DFT results

Calculations on cubic CoPtSi (F-43m) with revTPSS yield a density of electronic states g(E) within roughly 0.2 eV on either side of the Fermi level of 0.459 states/eV per atom and a mean carrier speed at the Fermi energy of 6.294 10⁵ m/s. Calculations on orthorhombic SnSi7 (Amm2) (+2.25% strain applied along the [001] axis) with B3PW91 yield a computed band gap of 1.15 eV.